DFT results

Calculations on the FeCoNi(11-20) surface (space group P3m1, no. 156) (6.3 Å thick film) with PET-OMat-S (machine-learned potential) yield a surface energy of 2.4 J/m².